Formula	Symmetry	System	Functional	Result	experiment
ordered Mg₀.₅Hg₀.₅SnTe₂	P2/m, No. 10	-	DFT-PBEsol	density 7.011 g/cm³; mean distance to the nearest neighbour 3.020 Å; lattice constant a 7.491 Å; lattice constant b 4.316 Å; lattice constant c 7.614 Å; β of the conventional cell 110.6 °	-
TiZrTa2Ge2	I4mm	-	DFT-r2SCAN	density 10.00 g/cm³; mean distance to the nearest neighbour 2.723 Å; lattice constant a 3.835 Å; lattice constant c 14.59 Å; mean distance from the Ti site to its 5 nearest neighbours 2.760 Å	-
Ti₃Si	Pmmn, No. 59	-	DFT-r2SCAN	density 4.616 g/cm³; mean distance to the nearest neighbour 2.680 Å; lattice constant a 4.476 Å; lattice constant b 5.396 Å; lattice constant c 5.115 Å; mean distance from the Si site to its 12 nearest neighbours 2.786 Å	-
Th3P4-type Hf₃N₄	-	+1.5% uniaxial strain along [110]	DFT-HSE06	density 13.00 g/cm³; mean distance to the nearest neighbour 2.187 Å; shortest distance from Hf to its first shell of neighbours 2.183 Å; longest distance from Hf to its first shell of neighbours 2.524 Å; mean transverse strain -0.379 %	unstrained Hf3N4 (cubic (c-Hf3N4), I-43d): density = 13.06 g/cm³
Sn2ZrSiO6	R3	-	r2SCAN+rVV10	density 4.930 g/cm³; mean distance to the nearest neighbour 1.898 Å; lattice constant a 5.089 Å; mean distance from the Zr site to its 6 nearest neighbours 2.075 Å	-
AuPt₂Sn	P4/mmm, No. 123	-	DFT-r2SCAN	density 17.22 g/cm³; mean distance to the nearest neighbour 2.877 Å; lattice constant a 4.114 Å; lattice constant c 4.022 Å; mean distance from the Au site to its 12 nearest neighbours 2.887 Å	-
YTlPbI₆	P312, No. 149	-	DFT-r2SCAN	density 4.976 g/cm³; mean distance to the nearest neighbour 3.117 Å; lattice constant a 8.048 Å; lattice constant c 7.507 Å; mean distance from the Pb site to its 6 nearest neighbours 3.230 Å	-
Cu4Ni2Sn3Sb3	R32	-	DFT-r2SCAN	density 8.313 g/cm³; mean distance to the nearest neighbour 2.560 Å; lattice constant a 7.076 Å; lattice constant c 15.10 Å; mean distance from Ni to its 8 nearest neighbours 2.623 Å; mean distance from Cu to its 8 nearest neighbours 2.641 Å	-
HgPb₂I₂Cl₂	Cm, No. 8	-	DFT-r2SCAN	density 5.641 g/cm³; mean distance to the nearest neighbour 3.030 Å; lattice constant b 4.517 Å; lattice constant c 8.113 Å; β of the conventional cell 114.9 °; mean distance from Cl to its 3 nearest neighbours 2.946 Å	-
ordered CdS₀.₄Se₀.₆	R3̄m, No. 166	-	DFT-r2SCAN	density 6.553 g/cm³; mean distance to the nearest neighbour 2.790 Å; lattice constant a 3.955 Å; lattice constant c 48.44 Å; mean distance from the Cd site to its 6 nearest neighbours 2.797 Å	-
Ti3W3Ge2Si	P-62m	-	DFT-r2SCAN	density 10.41 g/cm³; mean distance to the nearest neighbour 2.562 Å; lattice constant a 6.993 Å; lattice constant c 3.272 Å; mean distance from W to its 4 nearest neighbours 2.535 Å	-
MgRhAl	P6̄2m, No. 189	-	DFT-PBEsol	density 5.318 g/cm³; mean distance to the nearest neighbour 2.566 Å; lattice constant a 6.477 Å; lattice constant c 3.976 Å; mean distance from the Al site to its 12 nearest neighbours 2.824 Å	-